First-principles data

With TASK, we obtain for a sheet of Mo2S2SeTe in Pm (1-layer) (remark: doubtful) an electron affinity of 3.51 eV. With GGA-PBEsol, we obtain for TaFeCoGa in F-43m a volume of 12.6 Å³/atom. Calculations on Mg2Cd2HgS5 in Cm with rSCAN (remark: doubtful: it includes the strain energy of another functional's geometry) yield an energy of formation of -1.02 eV/atom. Calculations on MgAgInSe3(010) in Cm (film thickness 4.2 Å) with HSE yield a mean distance to the nearest neighbour of 2.524 Å, a distance between the film's outermost nuclei of 2.950 Å and a shortest distance between two atoms of 2.510 Å. With GGA-PBEsol, we obtain for YHOSe(100) in P21/m (film thickness 10.3 Å) a surface energy of 0.51 J/m2. Calculations on Y2Pt2Pd4B in I4/mmm with DFT-LDA yield a density of states within about 0.4 eV of the Fermi level of 0.362 states/eV per atom. With HSE, we obtain for Ga incorporated on the Fe sublattice (Ga_Fe) in Cs4FeO3 in P-1 (1-in-4 replacement) a calculated widest gap near the Fermi level of 0.928 eV, a calculated gap between filled and empty levels of 0.928 eV, a net spin moment of the cell of 13 μB and a largest spin moment on one atom of 3.417 μB. Calculations on Ce incorporated on the Ti sublattice (Ce_Ti) (6-fold site) in epsilon-titanium(II) oxide (dopant: Ce, 5.56%) with optB88-vdW (remark: doubtful: the average over energy may be far from the value at the Fermi level itself, and can even change the other way) yield a density of states within about 0.4 eV of the Fermi level of 0.226 states/eV per atom. With AM05, we obtain for the (11-20) surface of CoNiCu3 in R3m (5.0 Å film) a net moment of 0.41 μB/atom. Calculations on a (110) film of Fe2CuAl3 (thickness of about 8 Å, with substitution of the outermost Cu by Mn) with HSE yield a net moment of 1.11 μB/atom. Calculations on In8Sn3(100) in C2/m (film thickness 10.2 Å) with r²SCAN yield a surface energy of 0.34 J/m2. Calculations on TaCu2Al(110) in P4/mmm (film thickness 4.0 Å) with TM (remark: doubtful) yield a density of states within about 0.2 eV of the Fermi level of 0.718 states/eV per atom. Calculations on a sheet of Ga2TeSe in Pnma (2-layer slab) with DFT-LDA yield a cleavage energy of 0.13 J/m2. With SevenNet-l3i5 (machine-learned potential), we obtain for Rb2TeO2F4(101) in I4/m (film thickness 20.4 Å) a surface energy of 0.11 J/m2. Calculations on PtAuAg2 in Pmm2 with GGA-PBEsol yield a volume of 16.2 Å³/atom. With SOGGA, we obtain for Se incorporated on the Bi sublattice (Se_Bi) in SrZnBiF in P4/nmm (1-in-8 replacement) (remark: doubtful) a substitution energy of -0.92 eV. Calculations on Mn3Ni(100) in I4/mmm (film thickness 3.5 Å) with r²SCAN yield a net moment of 3.30 μB/atom. With PET-MAD-S 1.6 (machine-learned potential), we obtain for Sc5CuSe2S6 in R3m a shear modulus (Hill average) of 25.36 GPa, a Young's modulus (Hill average) of 67.99 GPa, a highest zone-centre vibration of the computed cell of 362.4 cm⁻¹, an energy of mixing from Sc5CuS8 and Sc5CuSe8 in the F-43m structure of 1.861 meV/atom, a Poisson's ratio (Hill average) of 0.341 and a longitudinal speed of sound in a polycrystal of 5.507 km/s. Calculations on Pt incorporated on the Au sublattice (Pt_Au) in Heusler ZrAu2In in Fm-3m (1-in-16 replacement) with PET-OMAD-S (machine-learned potential) yield a substitution energy of -0.72 eV. Calculations on the (110) surface of MnRhNiAl in F-43m (4.1 Å film) with PET-OMat-S (machine-learned potential) yield a surface energy of 1.79 J/m2. Calculations on a neutral interstitial H atom (H_i) in alpha-SrGeP2O8 (simulation box of 48 atoms) with HSE yield a largest shift of a host atom of 0.523 Å. Calculations on Zr3Co4Ge4 in Immm with HSE yield a calculated band gap of 0.00 eV. Calculations on Cr substituting for As in Cu3AsSe4 in I-42m (1 in 4) with optB88-vdW (remark: doubtful: it includes the strain energy of another functional's geometry) yield a substitution energy of -0.68 eV. With HISS, we obtain for Pd3PtSi8 in C2/m an energy of mixing from PtSi2 and PdSi2 in the Pnnm structure of 2.871 meV/atom. With HISS, we obtain for CaLa4Te5(001) in I4/mmm (film thickness 16.0 Å) a calculated band gap of 0.00 eV. With mBEEF, we obtain for neutral Ta on the Zr site (Ta_Zr) in a sheet of Zr2TaS6 (simulation box of 27 atoms) (remark: doubtful: the cells may differ in a second way, such as a distortion that only some of them made, so their differences needn't come from the stated change) a density of states within about 0.4 eV of the Fermi level of 0.283 states/eV per atom. With HSE, we obtain for LiFeSi2O6 pyroxene(110) in C2/c (film thickness 12.6 Å) (remark: not the ground state) an ionization energy of 8.16 eV. With GGA-PBEsol, we obtain for SrRhNiGa2 in I-4m2 a density of states within about 0.2 eV of the Fermi level of 0.394 states/eV per atom, a shear modulus (Hill average) of 40.94 GPa, a Young's modulus (Hill average) of 104.9 GPa, an elastic constant C11 of 131.1 GPa, an elastic constant C12 of 64.09 GPa and an elastic constant C13 of 57.55 GPa. Calculations on SiSn in I213 with r²SCAN yield an energy of formation of 0.38 eV/atom. With GGA-PBEsol, we obtain for Al incorporated on the Ta sublattice (Al_Ta) in TaPd in P4/nmm (1-in-16 replacement) a substitution energy of -0.74 eV. With HSE03, we obtain for the (010) surface of BeZnTe2 in Pmc21 (14.3 Å film) a calculated smallest direct gap of 2.576 eV. Calculations on GaAl4AsSb4(11-20) in R3m (film thickness 8.6 Å) with GGA-PBEsol yield a surface energy of 0.59 J/m2.